triclinic Mn3FeV2F12 (space group #2)
functional: r²SCAN+U
B0: 91 GPa

Cd2OTe (space group I-42d)
functional: r2SCAN
B0: 66 GPa